Calculations on Ag4OF2 in I4/mmm, tetragonal with r2SCAN (remark: elastically unstable) yield an elastic stiffness constant C11 of 78.0 GPa, an elastic stiffness constant C12 of 62.1 GPa, an elastic stiffness constant C13 of 56.7 GPa, an elastic stiffness constant C33 of 103 GPa, an elastic stiffness constant C44 of -3.1 GPa and an elastic stiffness constant C66 of 0.8 GPa.